Task: estimate the r²SCAN result for ordered Ba₀.₅Sr₀.₅CdSi₀.₇₅Ge₀.₂₅ (space group #107) (using the Ba₂Sr₂Mg₄Si₃Ge cell parameters).
Answer: mean distance to the nearest neighbour 3.013 Å and mean distance from the Cd site to its 4 nearest neighbours 2.850 Å

Task: estimate the r²SCAN result for Pb2Si3 (space group C2/m) (on the lattice of Sn2Si3).
Answer: mean distance to the nearest neighbour 2.439 Å and mean distance from the Pb site to its 4 nearest neighbours 2.712 Å

Task: estimate the r²SCAN result for ZrTaCN (space group #186) (using the TaNbCN cell parameters).
Answer: mean distance to the nearest neighbour 2.186 Å and mean distance from the Zr site to its 6 nearest neighbours 2.283 Å

Q: What does r²SCAN give for CdAs2 (space group I4122) (-2.4% uniaxial strain along [110], other dimensions held)?
A: The mean distance to the nearest neighbour is 2.525 Å, the shortest distance from Cd to its first shell of neighbours is 2.694 Å and the longest distance from Cd to its first shell of neighbours is 2.712 Å.

Task: estimate the r²SCAN result for InPt₂TiSr (space group #119) (using the SrTiPt₂Al cell parameters).
Answer: mean distance to the nearest neighbour 2.720 Å and mean distance from the In site to its 4 nearest neighbours 2.636 Å

Task: estimate the r²SCAN result for Rb2OsO2F4 (space group C2/m) (+0.75% shear strain between [010] and [100]).
Answer: mean distance to the nearest neighbour 2.114 Å, shortest distance from Rb to its first shell of neighbours 2.942 Å and longest distance from Rb to its first shell of neighbours 3.273 Å

Task: estimate the r²SCAN result for ordered Ba₀.₅Ca₀.₅InAs₀.₅P₀.₅ (space group #12) (using the BaCaAg₂AsP cell parameters).
Answer: mean distance to the nearest neighbour 2.806 Å and mean distance from the In site to its 3 nearest neighbours 2.753 Å

Task: estimate the r2SCAN+rVV10 result for 1T-silicon ditelluride (space group #164) ((0001)-plane biaxial strain: +2.4%, cell clamped out of plane).
Answer: mean distance to the nearest neighbour 2.745 Å, shortest distance from Si to its first shell of neighbours 2.745 Å and longest distance from Si to its first shell of neighbours 2.745 Å